Computed values

At the OFR2 level, Ti2Co in I4/mmm (at 2 GPa) shows a DOS within ~0.2 eV of E_F of 0.793 states/eV per atom, a mean magnitude of the group velocity on the Fermi surface of 3.268 10⁵ m/s, a DOS spin polarization near E_F of -0.95 % and a maximum site-projected spin moment of 0.751 Bohr magnetons.
At the r2SCAN level, Fe₂Mn₄GeSi in P4̄m2 (at 8 GPa) (remark: doubtful) shows a DOS within ~0.2 eV of E_F of 0.355 states/eV per atom, a DOS spin polarization near E_F of 98.92 % and a maximum site-projected spin moment of 3.047 Bohr magnetons.
According to r2SCAN+SOC, GaTaTiC in P3̄m1 ((0001) biaxial strain, ε = -3%) has a DOS within ~0.2 eV of E_F of 0.246 states/eV per atom, an E_strain of 30.29 meV atom⁻¹ and a ⟨σ_∥⟩ (tension positive) of -12.53 GPa.
At the r2SCAN level, La₄CSeS₂ in P2/m shows a DOS within ~0.2 eV of E_F of 0.344 states/eV per atom.
According to r2SCAN-L, ordered Hf₀.₅Ti₁.₅Ga in P3̄m1 has a DOS within ~0.2 eV of E_F of 1.053 states/eV per atom.
At the HSEsol level, MoIrRuNb in Pmmm (lattice parameters set to NbRuIrCo values) shows a DOS within ~0.2 eV of E_F of 0.730 states/eV per atom and a mean magnitude of the group velocity on the Fermi surface of 6.722 10⁵ m/s.
According to PBEsol, Ag₄Rh in I4/m (uniaxial strain ∥ [001]: +2.4%, transverse dimensions constant) has a DOS within ~0.2 eV of E_F of 0.494 states/eV per atom, an E_strain of 4.887 meV atom⁻¹ and a uniaxial stress σ (positive in tension) of 3.994 GPa.
According to r2SCAN, ZnAl in Cm has a DOS within ~0.2 eV of E_F of 0.293 states/eV per atom, an unscreened plasma energy averaged over polarisation directions of 10.35 eV and an orientationally averaged ρλ figure of merit of 7.196 10⁻¹⁶ Ω m².
According to rSCAN, NbZnF₆ in P312 (at 5 GPa) has a DOS within ~0.2 eV of E_F of 1.357 states/eV per atom.
According to HSE06, SnTi₄AgC₂ in P6̄m2 has a DOS within ~0.2 eV of E_F of 0.446 states/eV per atom.
At the PBEsol level, Ga₂InAsSb₂ in P3m1 ((0001) biaxial strain, ε = -2.4%) shows a DOS within ~0.2 eV of E_F of 0.110 states/eV per atom, an E_strain of 11.17 meV atom⁻¹ and a ⟨σ_∥⟩ (tension positive) of -2.593 GPa.
At the PBEsol level, Al₅N₂As₃ in R3m shows a DOS within ~0.2 eV of E_F of 0.106 states/eV per atom.
At the rMS-RPBEl level, InNb in P2₁/m shows a DOS within ~0.2 eV of E_F of 0.415 states/eV per atom and a mean magnitude of the group velocity on the Fermi surface of 3.925 10⁵ m/s.
At the HSE06 level, GaRh₃CaGe in P6̄m2 (remark: doubtful) shows a DOS within ~0.2 eV of E_F of 0.371 states/eV per atom.
At the PBEsol level, InAgPdPt in Pmmm shows a DOS within ~0.2 eV of E_F of 0.208 states/eV per atom, a mean magnitude of the group velocity on the Fermi surface of 6.093 10⁵ m/s, a G_H of 63.02 GPa, a polycrystalline Young's modulus (Hill) of 168.1 GPa, a ν_H of 0.333 and a polycrystalline longitudinal sound velocity of 4.339 km/s.
At the OFR2 level, Ag₂Cu₃Pt in P3̄m1 (lattice parameters set to NiCu₃Ag₂ values) shows a DOS within ~0.2 eV of E_F of 0.314 states/eV per atom.
At the LDA level, SrPt6B2 in P6/mmm shows a DOS within ~0.2 eV of E_F of 0.278 states/eV per atom.
At the PBEsol level, Ga₄V₂Zr in I4/mmm shows a DOS within ~0.2 eV of E_F of 0.352 states/eV per atom.
According to r2SCAN, In₃Cu₃Pd₂ in P6̄2m has a DOS within ~0.2 eV of E_F of 0.203 states/eV per atom.
According to MN15-L, ZnRh₃La₂ in R3̄m has a DOS within ~0.2 eV of E_F of 0.429 states/eV per atom.
According to r2SCAN+rVV10, Al₅N₂P₂As in R3m (uniaxial strain ∥ [11̄00]: -3%, transverse dimensions constant) has a DOS within ~0.2 eV of E_F of 0.047 states/eV per atom, an E_strain of 8.453 meV atom⁻¹ and a uniaxial stress σ (positive in tension) of -5.564 GPa.
At the OFR2 level, Ir₃Fe in I4/mmm shows a DOS within ~0.2 eV of E_F of 0.885 states/eV per atom, a mean magnitude of the group velocity on the Fermi surface of 3.912 10⁵ m/s, a DOS spin polarization near E_F of 9.83 % and a maximum site-projected spin moment of 2.852 Bohr magnetons.
At the PBEsol level, ScY₂AgC in P4/mmm (lattice parameters set to MgY₂ScC values) shows a DOS within ~0.2 eV of E_F of 1.135 states/eV per atom.
According to AM05, hexagonal Pd₂Ge ((0001)-plane biaxial strain: +3%, cell clamped out of plane) has a DOS within ~0.2 eV of E_F of 0.264 states/eV per atom.